- monoclinic ZrO2 (P21/c), Ir on Zr's site, charge 0, spin 1/2, about C1 symmetry: HSE integrated spin density summed over all Ir sites 0.75 electrons, integrated spin density summed over all O sites 0.23 electrons, integrated spin density summed over all Zr sites 0.02 electrons